DFT results

gas-phase dissociative electron attachment e⁻ + SiMe(NMe2)3 → Si(NMe2)3 + CH3⁻ | PBE0-D3(BJ)//ωB97X-D3(BJ) (remark: not checked against measurements) | thermochemical threshold E$_{th}$(0 K) 3.85 eV